Computed values

formula, system, functional, remark, spin-resolved specific resistance (spin up) [fΩ m²], RA_↓ [fΩ m²]
Co in fcc Cu (at the Σ7 (321)[-111] STGB), "substituting for Cu, 4.18 solute atoms per nm²", PBEsol + Landauer transport, the same calculation in r2SCAN missed its lab check on pure metals' clean boundaries; the solute hardly binds there; the solute's site lies off the boundary plane; the functionals differ widely on the added resistance; what a magnetic solute adds depends strongly on the functional; may not be converged, 0.440, 1.78
Ni at the symmetric Σ9 (221)[1-10] tilt GB in Rh (fcc), "substituting for Rh, 1.15 solute atoms per nm²", PBEsol + Landauer transport, the same calculation in r2SCAN missed its lab check on pure metals' clean boundaries; what a magnetic solute adds depends strongly on the functional; the functionals differ on the solute's moment; may not be converged; its magnetic state is unsure, 0.856, 0.856